| formula | symmetry | functional | result |
|---|---|---|---|
| SrCaLaSbO$_{6}$ | P-1 | DFT-r2SCAN | nearest neighbours (Sb–O) 1.98 Å; nearest neighbours (Ca–O) 2.34 Å; nearest neighbours (La–O) 2.34 Å; nearest neighbours (Sr–O) 2.49 Å |
| Ca$_{4}$Ag$_{2}$In | P6$_{3}$/mmc | DFT-r2SCAN | nearest neighbours (Ca–Ag) 2.96 Å; nearest neighbours (Ca–In) 3.12 Å |
| V$_{4}$InAlC$_{2}$ | P-6m2 | DFT-r2SCAN | nearest neighbours (V–C) 2.01 Å; nearest neighbours (V–Al) 2.74 Å; nearest neighbours (V–In) 2.90 Å |
| KPuH2Br8 | P-1 | r2SCAN+rVV10 | nearest neighbours (H–Br) 1.45 Å; nearest neighbours (Pu–Br) 2.67 Å; nearest neighbours (K–Br) 3.25 Å |
| CaN$_{2}$I$_{2}$ | C2/m | r2SCAN+rVV10 | nearest neighbours (N–N) 1.09 Å; nearest neighbours (Ca–I) 3.13 Å |
| KHgCl$_{3}$ | C2/m | r2SCAN+rVV10 | nearest neighbours (Hg–Cl) 2.43 Å; nearest neighbours (K–Cl) 3.07 Å |
| Ba3CeScS6 | R-3c | r2SCAN+rVV10 | nearest neighbours (Sc–S) 2.60 Å; nearest neighbours (Ce–S) 2.85 Å; nearest neighbours (Ba–S) 3.17 Å |
| CsRa2Nb3O10 | P4/mmm | DFT-r2SCAN | nearest neighbours (Nb–O) 1.75 Å; nearest neighbours (Ra–O) 2.84 Å; nearest neighbours (Cs–O) 3.21 Å |
| Fr$_{2}$BiCuBr$_{6}$ | Fm-3m | r2SCAN+rVV10 | nearest neighbours (Cu–Br) 2.63 Å; nearest neighbours (Bi–Br) 2.87 Å; nearest neighbours (Fr–Br) 3.89 Å |
| NiGeTe | P21/c | DFT-r2SCAN | nearest neighbours (Ni–Ge) 2.39 Å; nearest neighbours (Ni–Te) 2.54 Å |
| Co$_{5}$Si$_{2}$B | I4/mcm | DFT-r2SCAN | nearest neighbours (Co–B) 2.16 Å; nearest neighbours (Co–Co) 2.17 Å; nearest neighbours (Co–Si) 2.23 Å |
| CaMgAu$_{2}$Zn | I-4m2 | DFT-r2SCAN | nearest neighbours (Au–Zn) 2.68 Å; nearest neighbours (Mg–Au) 2.68 Å; nearest neighbours (Ca–Au) 3.21 Å |
| Fe3Sb(PO4)4 | Pm | r2SCAN+U | nearest neighbours (P–O) 1.50 Å; nearest neighbours (Fe–O) 1.91 Å; nearest neighbours (Sb–O) 2.07 Å |
| Cs$_{2}$KReO$_{4}$ | I-4 | DFT-r2SCAN | nearest neighbours (Re–O) 1.82 Å; nearest neighbours (K–O) 2.69 Å; nearest neighbours (Cs–O) 3.01 Å |
| CrFe$_{3}$ | Cmmm | DFT-r2SCAN | nearest neighbours (Cr–Cr) 2.45 Å; nearest neighbours (Fe–Fe) 2.45 Å |
| PbSn$_{2}$GeTe$_{4}$ | P2/m | r2SCAN+rVV10 | nearest neighbours (Ge–Te) 3.07 Å; nearest neighbours (Sn–Te) 3.11 Å; nearest neighbours (Pb–Te) 3.18 Å |
| Sc2Nb4Si3C3 | C2/c | DFT-r2SCAN | nearest neighbours (Nb–C) 2.16 Å; nearest neighbours (Sc–C) 2.30 Å; nearest neighbours (Nb–Si) 2.71 Å |
| Sc$_{2}$AgAu$_{3}$ | P4mm | DFT-r2SCAN | nearest neighbours (Sc–Au) 2.83 Å; nearest neighbours (Ag–Au) 2.87 Å; nearest neighbours (Au–Au) 2.88 Å |
| Rb2Au2SnS4 | P-1 | r2SCAN+rVV10 | nearest neighbours (Au–S) 2.30 Å; nearest neighbours (Sn–S) 2.40 Å; nearest neighbours (Rb–S) 3.31 Å |
| Fr$_{2}$NaUCl$_{6}$ | Fm-3m | r2SCAN+U | nearest neighbours (U–Cl) 2.75 Å; nearest neighbours (Na–Cl) 2.76 Å; nearest neighbours (Fr–Cl) 3.90 Å |
| VSbF$_{5}$ | C2/c | r2SCAN+U | nearest neighbours (Sb–F) 2.00 Å; nearest neighbours (V–F) 2.04 Å |
| SrAgP$_{3}$O$_{9}$ | P-1 | DFT-r2SCAN | nearest neighbours (P–O) 1.48 Å; nearest neighbours (Ag–O) 2.38 Å; nearest neighbours (Sr–O) 2.48 Å |
| SrCa$_{2}$YRh | P4/mmm | DFT-r2SCAN | nearest neighbours (Y–Rh) 2.69 Å; nearest neighbours (Ca–Rh) 2.86 Å; nearest neighbours (Sr–Ca) 3.92 Å |
| CrFeNi$_{2}$ | I4/mmm | DFT-r2SCAN | nearest neighbours (Cr–Ni) 2.52 Å; nearest neighbours (Fe–Ni) 2.52 Å |
| C$_{12}$H$_{16}$AuNS | P-1 | r2SCAN+rVV10 | nearest neighbours (H–C) 1.08 Å; nearest neighbours (N–C) 1.16 Å; nearest neighbours (C–C) 1.39 Å; nearest neighbours (C–S) 1.77 Å; nearest neighbours (Au–C) 1.95 Å |
| Mn$_{3}$Pd$_{2}$Au$_{6}$ | C2/m | DFT-r2SCAN | nearest neighbours (Mn–Au) 2.65 Å; nearest neighbours (Mn–Pd) 2.73 Å; nearest neighbours (Au–Au) 2.75 Å |
| Sc3Au2Hg3 | P-62m | DFT-r2SCAN | nearest neighbours (Sc–Au) 2.83 Å; nearest neighbours (Au–Hg) 2.95 Å |
| GaTeSe$_{2}$ | P1 | r2SCAN+rVV10 | nearest neighbours (Ga–Se) 2.32 Å; nearest neighbours (Te–Se) 2.57 Å |
| CrV$_{3}$S$_{6}$ | P1 | DFT-r2SCAN | nearest neighbours (V–S) 2.34 Å; nearest neighbours (Cr–S) 2.37 Å |
| CaC$_{2}$ | R-3m | DFT-r2SCAN | nearest neighbours (C–C) 1.25 Å; nearest neighbours (Ca–C) 2.60 Å |
| MgFeRhPd | F-43m | DFT-r2SCAN | nearest neighbours (Fe–Rh) 2.65 Å; nearest neighbours (Mg–Pd) 2.65 Å; nearest neighbours (Mg–Rh) 2.65 Å |
| Ca$_{2}$YNpN$_{4}$ | P2/m | DFT-r2SCAN | nearest neighbours (Np–N) 2.15 Å; nearest neighbours (Y–N) 2.37 Å; nearest neighbours (Ca–N) 2.47 Å |